DFT results

1. an In vacancy with added 2 H near the interface of amorphous HfO2 on amorphous In3GaZn2O8, 3.2 Å into the amorphous In3GaZn2O8 from interface 1: HSE (remark: one site in one model; the glass itself may hold the carrier; the passivant doesn't stay bonded at the defect; this method missed its lab check) ε(+1/-1) − E_VBM, a-In₃GaZn₂O₈ 0.90 eV
2. V_O with added S near the a-Al₂O₃/a-In₃GaZn₂O₈ interface, 0.4 Å into the amorphous In3GaZn2O8 from interface 1: HSE (remark: one site in one model; a metastable level; the glass itself may hold the carrier; the passivant doesn't stay bonded at the defect; includes a wider rearrangement of the stack; this method missed its lab check) ε(+3/+2) − E_VBM, a-In₃GaZn₂O₈ 0.94 eV